Calculated properties

Compound & Functional & Minimum adsorbate–surface C–Ir distance [angstrom] & Minimum adsorbate–surface O–Ir distance [angstrom] & Longest intra-adsorbate C-H bond length [angstrom] & Carbon–carbon bond length in the adsorbate [angstrom] & Length of the C–O bond in the adsorbed state [angstrom] \\
\hline
CH2CH(CH2)O(ads) on Ir(100) & rev-vdW-DF2 & 2.11 & 2.11 & 1.11 & 1.51 & 1.47 \\